Simulation summary

| formula | space group | system | method | result |
|---|---|---|---|---|
| Mg2Au3Sb | P-3m1 | using the Mg2Ir3Sb cell parameters | PBEsol | average DOS within approximately ±0.2 eV of the Fermi level 0.282 states/eV per atom; Drude plasma energy ħω_p averaged over directions 6.163 eV; Drude ħω_p (ab-plane component) 5.987 eV; free-carrier plasma energy in the c direction 6.501 eV; ρ × λ (directional average) 12.01 10⁻¹⁶ Ω m²; ρλ figure of merit for basal-plane transport 12.36 10⁻¹⁶ Ω m² |
| HfZrN | P3m1 | - | PBEsol | average DOS within approximately ±0.2 eV of the Fermi level 0.930 states/eV per atom; avg. Fermi velocity vF 2.745 10⁵ m/s; Hill-averaged shear modulus GH 60.81 GPa; Young's modulus (Voigt–Reuss–Hill average) 162.9 GPa; second-order elastic constant C11 333.1 GPa; second-order elastic constant C12 70.22 GPa |
| B4AlSb3As2 | Imm2 | - | AM05 | average DOS within approximately ±0.2 eV of the Fermi level 0.077 states/eV per atom |
| Ba3BiO | Pm-3m | - | revTPSS | average DOS within approximately ±0.2 eV of the Fermi level 0.535 states/eV per atom |
| Pt3Zn | I4/mmm | - | rSCAN | average DOS within approximately ±0.2 eV of the Fermi level 1.092 states/eV per atom; avg. Fermi velocity vF 2.693 10⁵ m/s |
| HfV2O | Cmmm | - | AM05 | average DOS within approximately ±0.2 eV of the Fermi level 1.095 states/eV per atom; avg. Fermi velocity vF 2.058 10⁵ m/s; maximum local spin moment 0.000 μ_B |
| Y2CuGa | Fm-3m | - | r²SCAN | average DOS within approximately ±0.2 eV of the Fermi level 0.621 states/eV per atom; avg. Fermi velocity vF 3.233 10⁵ m/s |
| BaLaPd2 | P4/mmm | - | PBEsol+SOC | average DOS within approximately ±0.2 eV of the Fermi level 0.564 states/eV per atom; avg. Fermi velocity vF 4.569 10⁵ m/s |
| Ir3Ga | I4/mcm | - | r²SCAN | average DOS within approximately ±0.2 eV of the Fermi level 0.739 states/eV per atom; Hill-averaged shear modulus GH 110.9 GPa; Young's modulus (Voigt–Reuss–Hill average) 296.3 GPa; second-order elastic constant C11 461.6 GPa; second-order elastic constant C12 220.1 GPa; second-order elastic constant C13 224.2 GPa |
| rock-salt indium monotelluride | - | (111) plane strained biaxially by +2.4% | r²SCAN | average DOS within approximately ±0.2 eV of the Fermi level 0.491 states/eV per atom; avg. Fermi velocity vF 9.141 10⁵ m/s; average in-plane stress (tensile positive) 1.437 GPa |
| SrAg2GaS4 | I-42m | - | PBEsol | average DOS within approximately ±0.2 eV of the Fermi level 0.334 states/eV per atom |
| BaPdAlSi2 | I-4m2 | using the CaPdAlSi2 cell parameters | LDA | average DOS within approximately ±0.2 eV of the Fermi level 0.231 states/eV per atom |